Within r2SCAN+U+rVV10, VInI4 (space group C2/m) is found to have a shortest V–I bond length of 2.85 Å and a shortest In–I bond length of 3.10 Å. ZrHf2C3 (space group P-3m1) was studied in r²SCAN, where its shortest Hf–C bond length equals 2.32 Å and its shortest Zr–C bond length equals 2.35 Å. Within r2SCAN+rVV10, MgNaSb (space group P4/nmm) is found to have a shortest Mg–Sb bond length of 2.88 Å and a shortest Na–Sb bond length of 3.15 Å. V9O17 (space group P-1) was studied in r²SCAN, where its shortest V–O bond length equals 1.73 Å. Within r2SCAN+U, BaMnFeF7 (space group P21/c) is found to have a shortest Fe–F bond length of 1.91 Å, a shortest Mn–F bond length of 2.07 Å and a shortest Ba–F bond length of 2.61 Å. Within r2SCAN+rVV10, MoVTe4 (space group Cm) is found to have a shortest V–Te bond length of 2.66 Å and a shortest Mo–Te bond length of 2.68 Å. Within r2SCAN+rVV10, Pt2MnTe6 (space group C2/m) is found to have a shortest Pt–Te bond length of 2.67 Å and a shortest Mn–Te bond length of 2.72 Å. Nb4GaS8 (space group F-43m) was studied in r²SCAN, where its shortest Ga–S bond length equals 2.30 Å and its shortest Nb–S bond length equals 2.41 Å.